Computed values

crystal	symmetry	case	method	remark	result
clean 2×1-reconstructed Si(001) surface	-	band of the Si-H stretch of SiH bonded to Ge and two Si (one mode per cell) at the reacting site after the step SiH2Cl2(g) → SiHCl2* + H* (at the two atoms of one dimer (bare Si and bare Ge)), 2.4 nm² surface cell	PBEsol	the product may have lower forms	mean length of the stretching bonds 1.507 Å
β-Si3N4	-	complex of substitutional P on the Si site and an interstitial H atom, charge +1, spin 1/2, about C1 symmetry, nucleus: N with 1 P at 1.66 Å and 2 Si at 1.79 Å, 2.47 Å from the atom with the most spin	r2SCAN on HSE06 geometries	this charge is never the stable one	quadrupole coupling eQVzz/h of ¹⁴N -3.14 MHz; net spin on the atom (in its Voronoi cell) 0.034 electrons
the reaction Ir(CF3C(O)CC(CF3)O)(CO)2* → Ir(CO)2* + CF3C(O)CC(CF3)O* on Ir(211)	-	-	optB88-vdW//rev-vdW-DF2	this method puts whole depositions too far uphill	reaction energy (each species adsorbed separately) -0.95 eV
reduced-density amorphous InGaZnO4 (ρ = 5.24 g cm⁻³)	-	Ga atom (bonded to 4 O; 3.40 Å from the defect) at an O vacancy holding one H (charge -1; as H on metal; the missing O was bonded to 1 In, 1 Ga and 1 Zn; nearest metals Ga at 1.7 Å, Zn at 1.9 Å, Zn at 2.9 Å, In at 3.2 Å and In at 3.6 Å)	LAK on r2SCAN geometries	such values missed their lab check; a learned potential made the glass; it may ionize in a larger cell; metals trap two of the electrons, and in HSE06 such forms are almost never as stable as charge +1	quadrupole coupling C_Q of ⁷¹Ga 12.2 MHz
the reaction SiBrCl3* → SiCl3* + Br* on Si-terminated TaSi2(10-12)	-	-	harmonic transition-state theory on RPBE//rev-vdW-DF2	the reactant is unbound in this method, so this means little	log10 of the forward rate constant in s⁻¹ (200 °C) 5.7; log10 of the forward rate constant in s⁻¹ (300 °C) 6.9; log10 of the forward rate constant in s⁻¹ (400 °C) 7.7
wurtzite ZnO	-	substitutional Ag on the Zn site, charge +1, spin 1, about Cs symmetry, nucleus: Ag with 4 O at 2.08 to 2.13 Å, part of the defect and with the most spin	r2SCAN on HSE06 geometries	transition-metal guests' couplings missed their lab check; the orbital term is left out, and may be large	isotropic ¹⁰⁷Ag hyperfine coupling a 55.3 MHz; axial ¹⁰⁷Ag hyperfine coupling b (A∥ = a + 2b) -3.72 MHz
bare, unpassivated (001) surface of the C54 polymorph of TiSi2	-	C atom (bonded to 3 H and Al, and to Ti of the surface; one of 3 alike) of intact adsorbed AlMe3, 0.64 nm⁻² coverage	r2SCAN ΔSCF on r2SCAN+rVV10 geometries	not checked against measurements; the thin slab distorts; the surface is metastable, as it has a lower form; a bond of the surface opens	core-level C 1s binding-energy shift (relative to C bonded to 3 H and Al in gaseous AlMe3, after adding the adsorbate-free surface's work function) -1.59 eV; initial-state part of the C 1s shift (relative to C bonded to 3 H and Al in gaseous AlMe3, after adding the adsorbate-free surface's work function) 1.16 eV; final-state (screening) part of the C 1s shift (relative to C bonded to 3 H and Al in gaseous AlMe3, after adding the adsorbate-free surface's work function) -2.75 eV
TiBr4/hydroxylated α-Al2O3(0001), bridging OH density 15.3 nm⁻²	-	molecular adsorption, coverage 0.73 nm⁻²	rev-vdW-DF2//r2SCAN+rVV10	not checked against measurements	adsorption energy (negative if bound) -1.29 eV
clean (110)-oriented NiAl surface	-	Cl atom (in Cl4W; bonded to W, and to Al of the surface; one of 4 alike) of reacted WCl6 (split into Cl4W (on Al and Ni) and 2 × Cl (on Al and Ni)), 1.08 nm⁻² coverage	r2SCAN on r2SCAN+rVV10 geometries	other products may be lower	Bader charge of Cl (ground state) -0.65 e; Bader charge of Cl (with the core hole, counting its charge) -0.08 e; adsorbate's gain of Bader electrons with the core hole (which overstates the charge transfer) 0.76; range of the initial-state Cl 2p3/2 shifts over the like atoms (highest less lowest) 0.08 eV
gaseous Sn(iPr)(NMe2)2	-	name: bis(dimethylamido)(isopropyl)tin	ωB97X-D3(BJ)	-	Hirshfeld charge on the Sn atom 0.39 e; Hirshfeld charge on the isopropyl ligand -0.07 e; Hirshfeld charge on each dimethylamido ligand -0.16 e; Hirshfeld spin population on the Sn atom 0.52; Hirshfeld spin population on the isopropyl ligand 0.19; Hirshfeld spin population on each dimethylamido ligand 0.14
the reaction Rh(EtCp)(CO)2(g) + 5/4 O2(g) → Rh(s) + cyclo[C(CHCH3)CHCHCHCH](g) + 2 CO2(g) + 1/2 H2O(g)	-	-	ωB97M-V with measured sublimation enthalpies	this method missed its lab check	reaction enthalpy at 298 K -5.57 eV
Ru(0001) with one hcp-bound O atom per four top-layer Ru atoms (2×2 periodicity)	-	surface Ru atom (bonded to H, O and 9 Ru, and to Si of the adsorbate; 1.0 Å below the adsorbate-free surface's top heavy atom; one of 2 alike) beside reacted SiH3(NMe2) (split into C2H7NSi (on Ru) and 2 × H (on Ru)), 0.99 nm⁻² coverage	r2SCAN on r2SCAN+rVV10 geometries	other products may be lower	Bader charge of Ru (ground state) 0.04 e; Bader charge of Ru (with the core hole, counting its charge) -0.25 e
Hf(MeCp)2Me(OMe) adsorbed on amorphous SiO2 with 4.1 OH per nm²	-	molecular adsorption, coverage 0.69 nm⁻²	rev-vdW-DF2//r2SCAN+rVV10	the same calculation in r2SCAN+rVV10 missed its lab check; one small patch, and a learned potential made the glass; the surface is metastable, as it has a lower form	adsorption energy (negative if bound) -1.32 eV
wurtzite AlN	P63mc	interstitial Al, charge 0, spin 1/2, about Cs symmetry, nucleus: Al with 3 N at 1.89 to 1.94 Å and 1 Al at 2.30 Å, with the most spin	DD-PBE0 on HSE06 geometries	the isotropic part lacks core polarization	isotropic ²⁷Al hyperfine coupling a 155 MHz; axial ²⁷Al hyperfine coupling b (A∥ = a + 2b) 14.6 MHz
amorphous indium gallium zinc oxide with an atomic ratio of In:Ga:Zn = 4:1:1	-	O atom (bonded to 3 In and 1 Zn at 2.11 to 2.19 Å), defect-free quenched configuration #1	r2SCAN with semicore states	such values missed their lab check; a learned potential made the glass; the sign means little, as η is near 1	quadrupole coupling C_Q of ¹⁷O 1.82 MHz
amorphous In-Ga-Zn oxide (In:Ga:Zn = 2:3:1)	-	Ga atom (bonded to 4 O; 3.61 Å from the defect) at an O vacancy (charge 0; the missing O was bonded to 1 In, 1 Ga and 1 Zn; nearest metals Ga at 1.4 Å, Zn at 2.0 Å, In at 2.0 Å, In at 3.3 Å and Zn at 3.4 Å)	LAK on r2SCAN geometries	such values missed their lab check; a learned potential made the glass; the sign means little, as η is near 1	quadrupole coupling C_Q of ⁷¹Ga 16.7 MHz
AlSb	F-43m	interstitial Ti	r2SCAN+rVV10 with HSE06 band edges	a lower state may be missing; a charge may not be stable	zero phonon line (electron capture at charge +2) 1.53 eV; relaxation energy (electron capture at charge +2) 0.10 eV; mean phonon energy (electron capture at charge +2) 27 meV; lower bound on the Huang Rhys factor (electron capture at charge +2) 3.7; classical barrier to nonradiative capture (electron capture at charge +2) 5.12 eV; emission width at 300 K (electron capture at charge +2) 0.18 eV
monoclinic HfO2	-	complex of an interstitial H atom and an O self-interstitial, charge +1, at a 3-fold site of O, C1 symmetry, atom: the defect's O, with 1 O and 3 Hf as neighbours	r2SCAN	-	single-atom (Einstein) wavenumber (stiffest axis, with all other atoms held) 665 cm-1; single-atom (Einstein) wavenumber (middle axis, with all other atoms held) 444 cm-1; single-atom (Einstein) wavenumber (softest axis, with all other atoms held) 246 cm-1
rutile TiO2 with 1 Hf for Ti in 8 formula units	-	(101) film clamped to the lattice of SnO2, space group P1, the ideal rutile cell's axes, single domain at 0 K and fixed strain	LDA	the same calculation in r2SCAN+rVV10 missed its lab check; for one orientation of the dopants; the cell is polar, so this may be a frozen ferroelectric's response; undoped rutile TiO2 comes out much too soft	lowest principal static permittivity 80.0; middle principal static permittivity 107; highest principal static permittivity 187
amorphous indium gallium zinc oxide with an atomic ratio of In:Ga:Zn = 1:1:4	-	18 non-hydroxyl O atoms (those within 4 Å of the defect) at an O vacancy holding two H (charge +2; as one H on metal and a hydroxyl; the missing O was bonded to 1 Ga and 2 Zn; nearest metals Ga at 1.8 Å, Zn at 1.9 Å, Zn at 2.9 Å, Ga at 3.3 Å and Zn at 3.4 Å)	r2SCAN	not checked against measurements; a learned potential made the glass; without the cell's charged background, about 0.2 eV higher per unit of positive charge	mean initial-state O 1s binding-energy shift (relative to the same atoms without the defect) 0.15 eV
vacancy-compensated Al-doped HfO2 (monoclinic, P21/c) with 6.25% Al on cation sites and 1.56% vacancies on O sites	-	Hf30Al2O63 SQS supercell, one configuration, matched to the polar phase's (001) plane at +2% biaxial strain, own lowest-energy orientation	r2SCAN+rVV10	not checked against measurements	mean static permittivity (at fixed strain) 17.1; static permittivity normal to the film (at fixed strain, with its long axis in the film's plane and its twofold axis in the film's plane) 19.2; mean optical permittivity 4.46; lowest principal static permittivity (at fixed strain) 14.5; middle principal static permittivity (at fixed strain) 17.3; highest principal static permittivity (at fixed strain) 19.5
short-circuited Mo(110)/Hf0.5Zr0.5O2(100)/Mo(110) capacitor with a tetragonal (P42/nmc) film	-	8 cation planes thick, ordered alloy, clamped to the polar phase's lattice, pseudocubic indices, fourfold axis in the plane along the polar phase's long axis, bcc Mo strained to fit the film, abrupt single-domain model	HSE06 band edges on the r2SCAN+rVV10 line-up	this method missed its lab check	electron barrier (mean of both interfaces) 1.60 eV; hole barrier (mean of both interfaces) 4.35 eV
(C, O)-codoped wurtzite Al0.67Sc0.33N (4.17% and 4.17% of anion sites, respectively)	-	0 GPa, Al32Sc16C2N44O2 quasirandom supercell, single configuration	r2SCAN+rVV10	this method missed its lab check	optical permittivity perpendicular to c 5.03; optical permittivity along c 5.39
the reaction MoF5* + SiH3* → MoF4* + SiH3F* on Mo(110)	-	-	r2SCAN+rVV10//rev-vdW-DF2	this method puts whole depositions too far uphill	reaction energy (each species adsorbed separately) -0.77 eV
wurtzite GaN	-	complex of substitutional As on the N site and a Ga vacancy, charge -2, spin 1/2, about Cs symmetry, nucleus: Ga with 4 N at 1.87 to 1.98 Å, 3.09 Å from the atom with the most spin, mean of 3 alike	r2SCAN on HSE06 geometries	the isotropic part lacks core polarization; in a test radical the isotropic part was over 25% off the all-electron value	isotropic ⁶⁹Ga hyperfine coupling a -21.0 MHz; axial ⁶⁹Ga hyperfine coupling b (A∥ = a + 2b) 0.54 MHz
monoclinic (P21/c) ZrO2 with Ga on 12.5% of cation sites and F on 6.25% of anion sites	-	0 GPa, Zr28Ga4O60F4 quasirandom supercell, single configuration	r2SCAN+rVV10	-	effective coordination number of Ga 5.1; mean bond length of Ga 1.974 Å; effective coordination number of Zr 6.5; mean bond length of Zr 2.130 Å; effective coordination number of O 3.3; mean bond length of O 2.111 Å
amorphous indium gallium zinc oxide with an atomic ratio of In:Ga:Zn = 1:3:2	-	O atom (bonded to 2 Ga and 2 Zn at 1.90 to 2.14 Å), defect-free quenched configuration #1	r2SCAN with semicore states	such values missed their lab check; a learned potential made the glass	quadrupole coupling C_Q of ¹⁷O -3.05 MHz
gaseous Li(MeCp)	-	name: (methylcyclopentadienyl)lithium	r2SCAN-D4//ωB97X-D3(BJ)	not checked against measurements	vertical ionization energy 7.53 eV; adiabatic ionization energy 7.11 eV
gaseous Bi(OMe)3⁺	-	doublet, cation of: trimethoxobismuth	ωB97X-D3(BJ)	-	shortest Bi-O distance (center to ligand) 1.980 Å; longest Bi-O distance (center to ligand) 2.375 Å; smallest O-Bi-O angle 87 degrees; largest O-Bi-O angle 95 degrees
adsorbed MoBr4 on Si-terminated tetragonal MoSi2(112)	-	-	detailed balance with unit sticking on r2SCAN+rVV10//rev-vdW-DF2	the same calculation in rev-vdW-DF2 missed its lab check on binding energies	log10 of the desorption rate constant in s⁻¹ (200 °C) -13.3; log10 of the desorption rate constant in s⁻¹ (300 °C) -7.9; log10 of the desorption rate constant in s⁻¹ (400 °C) -4.1
periodic (100) heterostructure of rutile-structured TiO2 and GeO2	-	bilayer period of 1 + 3 cation planes, zero-stress P2/m phase, directions indexed as in ideal rutile	PBEsol on r2SCAN+rVV10 geometries	not checked against measurements	mean Born effective charge of O along a -2.26 e; mean Born effective charge of O along b -2.27 e; mean Born effective charge of O along c -2.61 e
single antimony atom substituted into the tungsten lattice 3.1 Å beneath the (100) face	-	-	RPBE on rescaled rev-vdW-DF2 geometries	the same calculation in rev-vdW-DF2 missed its lab check on pure metals	substitution energy (Sb taken from gaseous SbH3 minus 3/2 H2, W returned to solid W) 1.10 eV; segregation energy (from the like site 4.6 Å deep, negative if this site is favored) -0.49 eV